Calculated properties

Q: What does r²SCAN give for S solute at the Σ13 (431)/[$\bar{1}$11] symmetrical tilt grain boundary of fcc Cu (most energetically favourable interstice, solute density of one atom per 0.98 nm²) (remark: this method missed its lab check)?
A: The segregation energy from a substitutional site in bulk Cu (negative if bound) is -0.79 eV.